Simulation summary

Task: estimate the DFT (r2SCAN) result for diffusion of Ag along the (10-11)[1-210] symmetric tilt GB in hcp Ru (remark: this method missed its lab check).
Answer: segregation energy from the Ru lattice interior, most stable bulk site as reference (negative = stable segregation) -0.32 eV